Calculated properties

Calculations on an In-for-Ga substitution (In_Ga) (2-fold site) in FeGa₅ (I4/mcm, tetragonal) (substituted fraction x = 1/20) with HSE (remark: doubtful) yield a DOS spin polarization near E_F of -29.47 %, a net spin magnetization integrated over the cell of 9.141 μ_B and a highest spin magnetic moment among all atomic sites of 2.719 μ_B.